Calculated properties

* SiH4 adsorbed on the I-precovered Si-terminated C54-TiSi2(111) surface (5.9 I/nm²), supercell area of 1.36 nm²: rev-vdW-DF2 (remark: the layer has a lower arrangement that the search missed) longest intra-adsorbate Si-H bond length 1.50 Å
* V_Ga near the interface of HfO2 with the (0001) face of GaN, 4.2 Å into the GaN from interface 2, the N face, (000-1), of GaN against HfO2, at a site bonded to 4 N, Fermi level at the VBM of GaN, against α-Ga: r²SCAN (remark: one site in one model; the defect moves or rebonds away from this site; not checked against measurements) E_form(q = +2) 6.62 eV, E_form(q = +1) 7.29 eV
* interstitial H near the interface of amorphous Al2O3 on SnO(001), in SnO, 0.0 Å from interface 1, +1 charge state attached to 1 O, -1 charge state attached to 1 Sn: HSE06+D3(BJ) (remark: one site in one model; a metastable level; includes a wider rearrangement of the stack; the H stays a proton, with its electrons on the stack's own atoms; this method missed its lab check; includes rebonding) ΔQ between the relaxed geometries of charge states 0 and -1 14.5 amu^½ Å
* near-interfacial C_i defect in the Al2O3-on-4H-SiC(0001) structure, 4.0 Å inside the a-Al2O3 layer from interface 2, the (000-1) C face of 4H-SiC, (1 Al, 2 O) bonding in the +2 charge state, 5 Al in the -4 charge state: HSE (remark: one site in one model; includes a wider rearrangement of the stack; not converged with the cell's size; this method missed its lab check) Et − Ev (+2/0), 4H-SiC 0.85 eV, +2/0 transition level below the CBM of 4H-SiC 2.29 eV, Fermi level above the amorphous Al2O3 VBM at which charge states +2 and 0 have equal formation energy 2.93 eV, trap depth below the conduction band of amorphous Al2O3, +2/0 transition 2.51 eV